Computed values

LaThTeBr5 (Pm, monoclinic) | rev-vdW-DF2 | net magnetic moment μ 0.00 μB/atom
NdPdCd2 (Cmcm, orthorhombic) | PBE (remark: 4f levels left out) | computed bandgap energy 0.00 eV